When O vacancy with 2 added H atoms near the amorphous ZrO2/amorphous Al2O3 interface (0.1 Å into the a-Al2O3 from interface 1) is calculated with HSE06 (remark: one site in one model; a metastable level; the glass itself may hold the carrier; the passivant doesn't stay bonded at the defect; this method missed its lab check), the defect level (+3/+2) above E_V of a-ZrO2 is 0.51 eV.